r2SCAN run on Ir3Si7 in Im-3m, No. 229 finished: 11 component of the elastic stiffness tensor in Voigt notation = 363 GPa, 12 component of the elastic stiffness tensor in Voigt notation = 128 GPa, 44 component of the elastic stiffness tensor in Voigt notation = 133 GPa
r2SCAN run on BaCaAuN in Cmcm, No. 63 finished: 44 component of the elastic stiffness tensor in Voigt notation = 30.0 GPa, 55 component of the elastic stiffness tensor in Voigt notation = 37.5 GPa, 66 component of the elastic stiffness tensor in Voigt notation = 23.6 GPa
r2SCAN run on ScNi5Al7 in Imm2, No. 44 finished: 44 component of the elastic stiffness tensor in Voigt notation = 85.8 GPa, 55 component of the elastic stiffness tensor in Voigt notation = 72.6 GPa, 66 component of the elastic stiffness tensor in Voigt notation = 83.2 GPa
r2SCAN run on Al2S3 in Cc, No. 9 finished: 11 component of the elastic stiffness tensor in Voigt notation = 75.0 GPa, 12 component of the elastic stiffness tensor in Voigt notation = 19.5 GPa, 13 component of the elastic stiffness tensor in Voigt notation = 17.6 GPa, 22 component of the elastic stiffness tensor in Voigt notation = 67.5 GPa, 23 component of the elastic stiffness tensor in Voigt notation = 14.7 GPa, 33 component of the elastic stiffness tensor in Voigt notation = 111 GPa